DFT results

the (11-2) RuMnCa<sub>2</sub>O<sub>6</sub> surface (P2<sub>1</sub>/c) was studied in r2SCAN, where its surface energy equals 1.31 J/m2. Within r²SCAN+rVV10, the (001) anti-K2NiF4-type Ca<sub>4</sub>Sb<sub>2</sub>O surface is found to have an ionization energy of 3.83 eV. ordered Ga<sub>1.5</sub>Al<sub>0.5</sub>O<sub>3</sub> (P2<sub>1</sub>/m) was studied in r2SCAN, where its net moment equals 0.00 μB/atom. MoGeBi (Ama2) was studied in r²SCAN+rVV10, where its volume equals 21.5 Å³/atom. Ga<sub>4</sub>Ba (I4/mmm) was studied in r2SCAN, where its energy of formation equals -0.51 eV/atom. Within r2SCAN, GeNbO<sub>4</sub> (Pc) is found to have a net moment of 0.00 μB/atom. Within r2SCAN, Ag<sub>2</sub>Y<sub>2</sub>CaO<sub>5</sub> (Immm) is found to have a density of 5.80 g/cm³, an energy above competing phases of 126 meV/atom and a cohesive energy of 5.53 eV/atom. Within r²SCAN+rVV10, ZnAg<sub>2</sub> (I4/mmm) (spin polarization neglected) is found to have an energy of formation of -0.03 eV/atom.